Compound  System  Theory  Remark  Bader charge of W (ground state) [e]  Bader charge of W (with the core hole, counting its charge) [e]
bare W(110)  surface W atom (bonded to 10 W, and to O of the adsorbate; 0.1 Å above the adsorbate-free surface's top heavy atom) beside intact adsorbed H2O2, coverage 0.88 per nm²  r2SCAN on r2SCAN+rVV10 geometries  at best metastable, as a reacted form is lower  0.21  -0.37